{"formula": "Cu2 In1 Sn1", "sg": "Amm2", "xc": "r²SCAN", "density of states within about 0.2 eV of the Fermi level [states/eV per atom]": 0.291, "mean Fermi velocity [10⁵ m/s]": 12.11, "energy relative to the Pmmn structure [meV/atom]": 49.44}
{"formula": "Al1 Au6 Ba2 Tl5", "sg": "Pm", "xc": "r²SCAN", "density of states within about 0.4 eV of the Fermi level [states/eV per atom]": 0.368}